{"compound": "tetragonal PbVF5", "space_group": "I4/m, tetragonal", "method": "r2SCAN+U", "density ρ [g/cc]": 5.87}
{"compound": "orthorhombic ScBeB4", "space_group": "Pbam, orthorhombic", "method": "DFT-r2SCAN", "ρλ along the worst axis [×10⁻¹⁶ Ω m²]": 44.4}
{"compound": "NaTlNiCl6", "space_group": "P-31c", "method": "r2SCAN+U+rVV10 shifted to the HSE06 gap", "n_o(589 nm)": 1.99, "n_c(589 nm)": 1.92}
{"compound": "orthorhombic Rb6H4Se", "space_group": "Cmcm, orthorhombic", "method": "r2SCAN+SOC", "spin-splitting energy ΔE (VB) [meV]": 0.00, "α (VB spin splitting) [eV Å]": 0.00, "spin splitting of the conduction band [meV]": 0.00, "conduction-band spin-splitting coefficient α [eV Å]": 0.00}
{"compound": "trigonal RbTlZnF6", "space_group": "P312, trigonal", "method": "DFT-r2SCAN", "m_e* (DOS) [m₀]": 0.89, "effective density of states at the conduction band edge at 300 K [cm⁻³]": 2.1e+19, "spacing of the two lowest CBs [eV]": 4.48, "effective hole mass [m₀]": 20, "hole density-of-states effective mass [m₀]": 18, "effective density of states at the valence band edge at 300 K [cm⁻³]": 2e+21}
{"compound": "rhombohedral La2O3", "space_group": "R-3, rhombohedral", "method": "DFT-r2SCAN", "B/G": 2.03, "longitudinal wave velocity [km s⁻¹]": 5.15, "transverse elastic wave velocity v_t [km s⁻¹]": 2.81, "v_m [km s⁻¹]": 3.13, "Debye temperature [K]": 350, "minimum lattice thermal conductivity κ_min [W/mK]": 0.84, "lab value": "La2O3 (P-3m1): Debye temperature = 433 K"}
{"compound": "tetragonal ordered W5Ge0.5Si2.5", "space_group": "I422, tetragonal", "method": "DFT-r2SCAN", "real dielectric function ε_1(633 nm)": -0.25, "optical dielectric constant (imaginary part, 633 nm)": 24}
{"compound": "tetragonal Cs2HgPtCl6", "space_group": "I4/mmm, tetragonal", "method": "r2SCAN+rVV10", "number of 3p electrons per chlorine atom in filled states": 5.5, "band center ε_3p − E_VBM of occupied Cl states [eV]": -2.89}